Simulation summary

Ge incorporated on the La sublattice complexed with F incorporated on the O sublattice in hexagonal La$_2$O$_3$ (charge -1, spin 1/2, on the O site with 4 La at a mean 2.39 Å, about C1 symmetry, nucleus: La with 7 O at 2.35 to 2.81 Å, 3.9 Å from the atom with the most spin) was studied in PBEsol on HSE06 geometries (remark: this charge is never the stable one; the isotropic part lacks core polarization), where its isotropic ¹³⁹La hyperfine coupling a equals 19.5 MHz and its axial ¹³⁹La hyperfine coupling b (A∥ = a + 2b) equals 2.16 MHz.